Calculated properties

1. GeBi2S2Te2 (R3m, #160): rVV10 polycrystalline shear modulus in the Voigt-Reuss-Hill approximation 21.10 GPa, modulus of elasticity (Hill average) 53.00 GPa, elastic stiffness constant C11 81.21 GPa, elastic stiffness constant C12 24.66 GPa, elastic stiffness constant C13 23.90 GPa, elastic stiffness constant C33 39.17 GPa
2. CsClF (I4/mmm, #139): SG4 polycrystalline shear modulus in the Voigt-Reuss-Hill approximation 7.46 GPa, modulus of elasticity (Hill average) 19.54 GPa, elastic stiffness constant C11 25.08 GPa, elastic stiffness constant C12 12.36 GPa, elastic stiffness constant C13 9.50 GPa
3. CdZnSn (P6_3mc, #186): PET-MAD-S 1.6 (machine-learned potential) polycrystalline shear modulus in the Voigt-Reuss-Hill approximation 12.94 GPa, modulus of elasticity (Hill average) 35.95 GPa, elastic stiffness constant C11 76.69 GPa, elastic stiffness constant C12 55.51 GPa, elastic stiffness constant C13 37.57 GPa, elastic stiffness constant C33 73.24 GPa
4. RbCsPb2As2 (C2/m, #12): SevenNet-l3i5 (machine-learned potential) polycrystalline shear modulus in the Voigt-Reuss-Hill approximation 9.70 GPa, modulus of elasticity (Hill average) 25.27 GPa, elastic stiffness constant C11 38.01 GPa, elastic stiffness constant C12 15.94 GPa, elastic stiffness constant C13 12.93 GPa, elastic stiffness constant C33 33.12 GPa
5. BeAg2SiTe4 (I-42m): DFT-PBEsol polycrystalline shear modulus in the Voigt-Reuss-Hill approximation 18.17 GPa, modulus of elasticity (Hill average) 48.88 GPa, elastic stiffness constant C11 63.84 GPa, elastic stiffness constant C12 44.80 GPa, elastic stiffness constant C13 45.02 GPa, elastic stiffness constant C33 78.31 GPa
6. Al2In2BiAsSb2 (Fmm2, #42): DFT-PBEsol polycrystalline shear modulus in the Voigt-Reuss-Hill approximation 24.21 GPa, modulus of elasticity (Hill average) 62.27 GPa, ν_VRH 0.286, longitudinal wave speed cL in a polycrystal 3.838 km s⁻¹, transverse elastic wave velocity in the polycrystal 2.100 km s⁻¹, ΘD (elastic) 222.7 K
7. Sr3CaBr8 (I4/mmm): DFT-PBEsol polycrystalline shear modulus in the Voigt-Reuss-Hill approximation 10.42 GPa, modulus of elasticity (Hill average) 28.26 GPa, elastic stiffness constant C11 66.97 GPa, elastic stiffness constant C12 15.45 GPa, elastic stiffness constant C13 15.37 GPa
8. CaCdSn3O8 (Cm, #8): MACE-MPA-0+D3(BJ) (machine-learned potential) polycrystalline shear modulus in the Voigt-Reuss-Hill approximation 41.01 GPa, modulus of elasticity (Hill average) 110.0 GPa, ν_VRH 0.342, longitudinal wave speed cL in a polycrystal 5.402 km s⁻¹, transverse elastic wave velocity in the polycrystal 2.649 km s⁻¹, ΘD (elastic) 368.2 K
9. Mo3Cr (Pm-3n, #223): PET-OMAD-S (machine-learned potential) polycrystalline shear modulus in the Voigt-Reuss-Hill approximation 94.39 GPa, modulus of elasticity (Hill average) 252.2 GPa, elastic stiffness constant C11 456.0 GPa, elastic stiffness constant C12 156.0 GPa, elastic stiffness constant C44 68.60 GPa, ν_VRH 0.336
10. InGa2Al3As4Bi2 (Cm, #8): MACE-MPA-0 (machine-learned potential) polycrystalline shear modulus in the Voigt-Reuss-Hill approximation 21.20 GPa, modulus of elasticity (Hill average) 55.64 GPa, maximum zone-centre vibrational frequency of the computational cell 314.5 1/cm, ν_VRH 0.312, longitudinal wave speed cL in a polycrystal 3.829 km s⁻¹, transverse elastic wave velocity in the polycrystal 2.002 km s⁻¹
11. Tl3Ga3S3Te2Se (P31m, #157): DFT (LDA) polycrystalline shear modulus in the Voigt-Reuss-Hill approximation 13.22 GPa, modulus of elasticity (Hill average) 34.28 GPa, elastic stiffness constant C11 64.50 GPa, elastic stiffness constant C12 20.87 GPa, elastic stiffness constant C13 20.51 GPa, elastic stiffness constant C33 26.39 GPa
12. Ga4As2PSb (I-4, #82): PET-OMat-S (machine-learned potential) polycrystalline shear modulus in the Voigt-Reuss-Hill approximation 38.25 GPa, modulus of elasticity (Hill average) 94.01 GPa, maximum zone-centre vibrational frequency of the computational cell 317.6 1/cm, ΔE_mix vs. I-42m Ga4P3Sb and I-42m Ga4As3Sb 4.446 meV atom⁻¹, ν_VRH 0.229, theoretical Vickers hardness (Hv, empirical model) 5.775 GPa
13. Cu3PSe4 (I-42m, #121): optPBE-vdW polycrystalline shear modulus in the Voigt-Reuss-Hill approximation 24.08 GPa, modulus of elasticity (Hill average) 63.74 GPa, elastic stiffness constant C11 81.11 GPa, elastic stiffness constant C12 48.49 GPa, elastic stiffness constant C13 51.28 GPa, elastic stiffness constant C33 77.60 GPa
14. CdHg2Se2Te (Imm2, #44): PET-OMat-S (machine-learned potential) polycrystalline shear modulus in the Voigt-Reuss-Hill approximation 13.44 GPa, modulus of elasticity (Hill average) 36.14 GPa, ν_VRH 0.345, longitudinal wave speed cL in a polycrystal 2.889 km s⁻¹, transverse elastic wave velocity in the polycrystal 1.407 km s⁻¹, ΘD (elastic) 147.3 K
15. WPd2 (Immm, #71): SevenNet-0 (machine-learned potential) polycrystalline shear modulus in the Voigt-Reuss-Hill approximation 57.60 GPa, modulus of elasticity (Hill average) 160.1 GPa, ν_VRH 0.390, longitudinal wave speed cL in a polycrystal 4.697 km s⁻¹, transverse elastic wave velocity in the polycrystal 1.998 km s⁻¹, ΘD (elastic) 271.3 K
16. vacancy-ordered double perovskite Cs2GeCl6 (Fm-3m, #225): DFT-PBEsol polycrystalline shear modulus in the Voigt-Reuss-Hill approximation 6.27 GPa, modulus of elasticity (Hill average) 15.94 GPa, elastic stiffness constant C11 18.02 GPa, elastic stiffness constant C12 8.48 GPa, elastic stiffness constant C44 7.52 GPa
17. Mg2NiCu3 (R-3m, #166): SevenNet-0 (machine-learned potential) polycrystalline shear modulus in the Voigt-Reuss-Hill approximation 37.03 GPa, modulus of elasticity (Hill average) 99.35 GPa, elastic stiffness constant C11 152.4 GPa, elastic stiffness constant C12 80.47 GPa, elastic stiffness constant C13 72.71 GPa, elastic stiffness constant C33 186.8 GPa
18. TlInPbBr2I2 (Cm, #8): DFT-PBEsol polycrystalline shear modulus in the Voigt-Reuss-Hill approximation 6.39 GPa, modulus of elasticity (Hill average) 17.01 GPa, maximum zone-centre vibrational frequency of the computational cell 117.0 1/cm, ΔE_mix vs. C2/m In2PbBr2I2 and C2/m Tl2PbBr2I2 0.137 meV atom⁻¹, ν_VRH 0.332, longitudinal wave speed cL in a polycrystal 2.051 km s⁻¹
19. Na2CuGaF6 (C2/m): SevenNet-l3i5 (machine-learned potential) polycrystalline shear modulus in the Voigt-Reuss-Hill approximation 12.02 GPa, modulus of elasticity (Hill average) 32.26 GPa, ν_VRH 0.342, longitudinal wave speed cL in a polycrystal 3.883 km s⁻¹, transverse elastic wave velocity in the polycrystal 1.904 km s⁻¹, ΘD (elastic) 260.0 K
20. Cr4Zn (I4/m, #87): MACE-MPA-0 (machine-learned potential) polycrystalline shear modulus in the Voigt-Reuss-Hill approximation 81.86 GPa, modulus of elasticity (Hill average) 204.6 GPa, elastic stiffness constant C11 238.5 GPa, elastic stiffness constant C12 75.81 GPa, elastic stiffness constant C13 85.65 GPa, elastic stiffness constant C33 256.9 GPa
21. In6NP5 (P3m1): PET-MAD-S 1.6 (machine-learned potential) polycrystalline shear modulus in the Voigt-Reuss-Hill approximation 32.51 GPa, modulus of elasticity (Hill average) 84.56 GPa, elastic stiffness constant C11 118.5 GPa, elastic stiffness constant C12 48.90 GPa, elastic stiffness constant C13 39.87 GPa, elastic stiffness constant C33 142.2 GPa
22. Pb6Se4S (C2, #5): DFT-PBEsol polycrystalline shear modulus in the Voigt-Reuss-Hill approximation 16.52 GPa, modulus of elasticity (Hill average) 43.33 GPa, maximum zone-centre vibrational frequency of the computational cell 183.6 1/cm, ΔE_mix vs. C2/m Pb6S5 and C2/m Pb6Se5 5.152 meV atom⁻¹, ν_VRH 0.311, longitudinal wave speed cL in a polycrystal 2.691 km s⁻¹
23. Sr4Ir4AlSnSi2 (I4mm, #107): MACE-MPA-0 (machine-learned potential) polycrystalline shear modulus in the Voigt-Reuss-Hill approximation 30.83 GPa, modulus of elasticity (Hill average) 74.44 GPa, maximum zone-centre vibrational frequency of the computational cell 303.1 1/cm, ΔE_mix vs. P4mm Sr2Ir2AlSi and P4mm Sr2Ir2SnSi -0.527 meV atom⁻¹, ν_VRH 0.207, longitudinal wave speed cL in a polycrystal 3.353 km s⁻¹
24. Ti4WV3C4 (R3m, #160): PET-OMAD-S (machine-learned potential) (remark: doubtful: the cell is unstable against strain in DFT) polycrystalline shear modulus in the Voigt-Reuss-Hill approximation 34.68 GPa, modulus of elasticity (Hill average) 97.50 GPa, elastic stiffness constant C11 276.1 GPa, elastic stiffness constant C12 137.3 GPa, elastic stiffness constant C13 104.9 GPa, elastic stiffness constant C33 307.0 GPa